First-principles data

* gaseous Si(OH)(OtBu)2, name: bis(tert-butoxo)(hydroxo)silicon: B2GP-PLYP-D3(BJ)//ωB97X-D3(BJ) (remark: not checked against measurements) vertical ionization energy 7.18 eV, adiabatic ionization energy 5.63 eV, vertical electron affinity 0.29 eV, adiabatic electron affinity 1.20 eV, anion vertical detachment energy 2.10 eV